Simulation summary

Task: estimate the HSEsol result for B1 barium monotelluride (under uniaxial strain of +1.5% in the [110] direction).
Answer: theoretical band gap 2.16 eV

Q: What does GLLB-SC give for 3C-carborundum (+4.5% biaxial (110) strain at constant perpendicular cell length)?
A: The theoretical band gap is 2.20 eV.
In the lab, unstrained SiC (3C, F-43m) shows a band gap of 2.4 eV (indirect).

Q: What does HSE06@PBE give for layered α-lithium metaaluminate (under uniaxial strain of -3% in the [0001] direction)?
A: The theoretical band gap is 8.37 eV.

Task: estimate the r2SCAN result for tetragonal TiSiC2 [P-4m2, #115] (ε_biax = -2.4% in the (110) plane).
Answer: theoretical band gap 0.98 eV

Task: estimate the B3PW91 result for zinc-blende AlP [F-43m].
Answer: theoretical band gap 2.87 eV
In experiments on it, the band gap is 2.42 eV (cubic).

Task: estimate the r2SCAN result for tetragonal AlB2N2P [I-4m2, #119].
Answer: theoretical band gap 1.26 eV

Task: estimate the PBEsol result for ZnTe [F-43m] (at 4 GPa).
Answer: theoretical band gap 1.58 eV
As measured, ZnTe (zincblende, F-43m) at ambient pressure has a band gap of 2.3 eV.

Task: estimate the vdW-DF-C09 result for hexagonal YGa2 [P6/mmm, #191] (at 1 GPa).
Answer: theoretical band gap 0.00 eV
Experiment gives YGa2 (C32, P6/mmm) at ambient pressure a band gap of 0 eV (a metal, no gap).

Task: estimate the HSE06@PBE result for rock-salt rubidium bromide [Fm-3m, #225].
Answer: theoretical band gap 5.47 eV
Experiment gives RbBr (Fm-3m) a band gap of 7.7 eV (single crystal).

Q: What does GW (G0W0@PBE) give for zinc(II) selenide (at 0.5 GPa)?
A: The theoretical band gap is 2.16 eV.
In the lab, ZnSe (F-43m) at ambient pressure shows a band gap of 2.82 eV.

Q: What does LDA give for graphite (carbon) [P63/mmc, #194] (under uniaxial strain of -1.5% in the [11-20] direction)?
A: The theoretical band gap is 0.00 eV.
When unstrained C (graphite, P63/mmc) is measured, the band gap is 0.0 eV (0 K).

Task: estimate the PBEsol result for tetragonal NiCoSi2 [P4/mmm, #123] (same cell size and shape as RuCoSi2).
Answer: theoretical band gap 0.00 eV

Q: What does HSE06@PBE give for rock-salt magnesium sulphide [Fm-3m, #225]?
A: The theoretical band gap is 3.90 eV.

Task: estimate the r2SCAN result for Si2GeSn [Pmm2] (+2.25% biaxial strain in the (001) plane).
Answer: theoretical band gap 0.25 eV

Q: What does PBEsol give for orthorhombic RuC2 [Pmmn, #59]?
A: The theoretical band gap is 0.00 eV.

Q: What does WC give for zinc-blende ZnS?
A: The theoretical band gap is 2.05 eV.
When it is measured, the band gap is 3.6 eV (β, 0 K).